## O_i point defect near the interface of a-SiO₂ on a-InGaZnO₄, 1.7 Å into the amorphous InGaZnO4 from interface 2, bonded to 1 O at charge +2, bonded to 1 Ga + 1 In + 1 Zn at charge -2
hybrid DFT (HSE06) results
remark: one site in one model; this method missed its lab check
Et − Ev (+1/0), a-InGaZnO₄: 1.03 eV
trap depth below the conduction band of amorphous InGaZnO₄, +1/0 transition: 1.59 eV
Et − Ev (+1/0), a-SiO₂: 2.20 eV
trap depth below the conduction band of amorphous SiO₂, +1/0 transition: 5.28 eV